Simulation summary

WNbC2 (Pmm2) by PBEsol -> electronic density of states near the Fermi level (within about 0.2 eV) 0.617 states/eV per atom, mean magnitude of the group velocity on the Fermi surface 3.686 10⁵ m/s